NiAl4Pb (P4/mmm) | PET-OMat-S (machine-learned potential) | B0: 62 GPa
InNi2Si2 (I4/mmm) | PET-OMat-S (machine-learned potential) | B0: 109 GPa